At the r2SCAN+rVV10 level, lone niobium atom on a free-standing one-layer InSe membrane with one missing Se atom in the top face (remark: this method missed its lab check; the highest hop lies on one face, not in the crossing) shows an energy at the top of the pass-through barrier, relative to the atom far from the sheet of -2.18 eV, an energy relative to bulk Nb at the transition state for passing through of 4.58 eV and a transition-state energy of through-layer migration, adatom on the pristine layer as reference of 0.19 eV.
At the r2SCAN+rVV10 level, one bromine atom on free-standing monolayer hexagonal BN with a six-atom pore (one missing hexagon) (remark: not checked against measurements; roughly relaxed, and needn't be a minimum or a saddle) shows an energy relative to the free atom held at the neck of the widest channel of -2.41 eV.
At the HSE06+rVV10 on r2SCAN+rVV10 geometries level, single Fe atom on freestanding graphene with a H-terminated four-atom hole (one C and its three neighbours), one H on each of 6 rim atoms (remark: the same calculation in r2SCAN+rVV10 missed its lab check) shows an energy at the top of the pass-through barrier, relative to the atom far from the sheet of -0.49 eV and a transition-state energy of through-layer migration, adatom on the pristine layer as reference of -0.36 eV.
At the r2SCAN+rVV10 level, one N atom on free-standing graphene with a six-atom hole (one ring) whose 6 rim atoms are replaced by O (remark: not checked against measurements; roughly relaxed, and needn't be a minimum or a saddle) shows an energy relative to the free atom held at the neck of the widest channel of 0.02 eV.